Simulation summary

a-SiO2 terminated by OH at an areal density of 4.1 nm⁻², band of the Si-O stretch of OH bonded to Si (mixed with the bend of OH bonded to Si; wag of SiH2 bonded to two O; the lower in wavenumber of 2 such; one mode per cell) at the reacting site after the step O-H* + O-SiH3* → (O)2SiH2* + H2 (earlier: SiH3(NiPr2) binds at O-H and loses NiPr2 as HNiPr2), 1.5 nm² cell by r2SCAN+rVV10 (remark: one small patch, and a learned potential made the glass; the product may have lower forms) → weight of the assigned motion in the band 26 %
monoclinic ZrO2, pair made of a La substitutional on Zr and a La substitutional on Zr (La_Zr–La_Zr), charge -1, spin 1/2, about C1 symmetry, nucleus: O with 2 Zr at 2.09 to 2.15 Å and 2 La at 2.39 to 2.40 Å, 2.52 Å from the atom with the most spin by HSE06 (remark: this charge is never the stable one) → ¹⁷O isotropic hyperfine coupling constant -7.10 MHz, anisotropic ¹⁷O hyperfine coupling constant b (A∥ = a + 2b) -8.87 MHz, spin-up minus spin-down electron count in the atom's Voronoi cell 0.048 electrons, Ns↑ − Ns↓ in the atom's PAW sphere 0.001 electrons, integrated p spin density inside the atomic PAW sphere 0.044 electrons
a single Na adatom on monolayer 1T-HfS2 by HSE06+D3(BJ)//r2SCAN+rVV10 (remark: the same calculation in r2SCAN+rVV10 missed its lab check on metal adatoms; the program warned about an electronic state; may depend on the cell and k-mesh) → adatom binding energy relative to the free atom (negative = bound) -2.374 eV
solid Sr(hmds)2(tmeda), molecular crystal, space group C2/c, 2 formula units per primitive cell by rev-vdW-DF2 → ρ 1.178 g/cm^3, lattice parameter along the unique axis 17.388 Å
bare (10-10)-oriented β-Si3N4 surface, B atom (bonded to 3 Cl, and to N of the surface) of intact adsorbed BCl3, coverage 0.76 per nm² by HSE06 ΔSCF on r2SCAN+rVV10 geometries (remark: not checked against measurements; at best metastable, as a reacted form is lower; a bond of the surface opens; less sure, as electrons probably drifted into a level that the hole pulls down) → B 1s BE shift from B with 3 bonded Cl neighbors in BCl3 vapor 0.26 eV
amorphous Ga-Zn oxide (Ga:Zn = 1:2), Zn atom (bonded to 4 O; 3.90 Å from the defect) at an O vacancy holding two H (charge 0; as two H on metals; the missing O was bonded to 1 Ga and 3 Zn; nearest metals Ga at 1.7 Å, Zn at 2.2 Å, Zn at 2.4 Å, Zn at 2.5 Å and Zn at 3.3 Å) by r2SCAN (remark: not checked against measurements; a learned potential made the glass; includes a lasting rearrangement of the glass; with the core hole its sign may differ) → Zn 1s binding energy shift in the initial-state approximation, relative to the Zn mean in the pristine film -0.17 eV, Zn 1s BE shift (initial state only, same atom, defective minus pristine) 0.25 eV
rutile TiO2 (P4_2/mnm), Pt substitutional on Ti (Pt_Ti), net spin 2 μB at charge +2 and 1 μB at charge +1 by r2SCAN (remark: the spin is unsure; depends on the cell's size; the host itself traps this carrier about as well; this method missed its lab check) → (2+/+) double donor level above the valence band 0.10 eV, (2+/+) double donor level below the conduction band 2.12 eV
N2 adsorbed on fluorinated rutile SnO2(110), with 4.7 terminal F and 4.7 bridging F per nm², coverage 0.78 per nm², intact by r2SCAN+rVV10 (remark: not checked against measurements; depends on the slab's thickness) → adsorption energy E_ads (negative = exothermic) -0.17 eV
[Hf(C6H4O2)(H2O)6]²⁺ complex in water, dodecahedral, singlet, ligand bound by 2 phenolic O; ligand, in any protonation state: catecholate by B3LYP-D4/C-PCM with 12 explicit outer waters → mean Hf–O(phenolic) bond length 2.125 Å, average Hf–OH₂ bond length 2.265 Å, no. of H-bonds donated to outer H₂O 9, H-bond count with outer waters (solute as acceptor) 2
Al(N(CH3)2)2(Me-amd) adsorbed on Al-terminated NiAl(100), Me-amd: N,N'-dimethylacetamidinate by RPBE//rev-vdW-DF2 (remark: the same calculation in rev-vdW-DF2 missed its lab check on binding energies) → G_ads (harmonic), 10 Pa, 200 °C 0.32 eV, G_ads (harmonic), 10 Pa, 300 °C 0.71 eV, G_ads (harmonic), 10 Pa, 400 °C 1.10 eV
GaN (P63mc), Ni on Ga's site at the threading edge (a-type) dislocation, Burgers vector 1/3⟨11-20⟩, line along [0001], glide plane (1-100), core structure: 8 ring, one defect per 10.4 Å of line by HSE06 on r2SCAN geometries (remark: the same calculation in r2SCAN missed its lab check in Si; the clean core has a lower form, which was corrected for) → defect–dislocation binding energy at midgap EF, q = -1 at the core and q = 0 in the bulk, positive for attraction 1.00 eV, defect–dislocation binding energy for q = 0, positive for attraction 0.90 eV, defect–dislocation binding energy for q = -1, positive for attraction 1.06 eV
zinc-blende ZnS (F-43m), interstitial Mg by r2SCAN (remark: this charge state isn't settled) → minimum Mg–S interatomic distance in charge state +1 2.42 Å
reaction Al(C2H5)3* → Al(C2H5)2* + C2H5* on Al-terminated γ-TiAl(110) precovered with 3.7 N(CH3)2 per nm², 1.37 nm² cell by rev-vdW-DF2 (remark: this method missed its lab check on clean surfaces' barriers; the barrier may be far too high, as the path may not begin at the reactant's lowest pose; the layer rearranges into a higher form than its reference, and a lower one may exist; getting through the layer probably has a higher barrier; it binds differently on the clean surface) → change in transition-state energy from the clean surface, with both energies relative to the gas 1.27 eV
amorphous ternary oxide containing gallium and zinc in a mole ratio of 2 to 1, O atom (of a hydroxyl; neighbours Zn at 1.91 Å (which has 4 O), Ga at 2.03 Å (5 O); H at 0.974 Å; 0.97 Å from the defect) at interstitial H (charge +1; as a hydroxyl; nearest metals Zn at 2.4 Å, Zn at 2.5 Å, Ga at 2.6 Å, Zn at 2.7 Å and Ga at 3.0 Å) by r2SCAN ΔSCF (remark: a learned potential made the glass; includes a lasting rearrangement of the glass; without the cell's charged background, about 0.2 eV higher per unit of positive charge) → O 1s chemical shift in binding energy, referenced to the average of all O sites in the defect-free film 0.92 eV
ordered Hf0.5Zr0.5O2 (Cmmm), Rh substitutional on Hf (Rh_Hf) by r2SCAN with HSE06 band edges (remark: a further charge may be stable) → lower limit of the stable charge states -5 e
cubic Al3Sc (Pm-3m), random substitution of scandium by zirconium, 12.0 per 100 lattice sites, or 48% of the Sc sites by r2SCAN on PBEsol geometries → approximate relative contribution of scandium to the PDOS at EF 34 %, approximate relative contribution of aluminum to the PDOS at EF 33 %, approximate relative contribution of zirconium to the PDOS at EF 33 %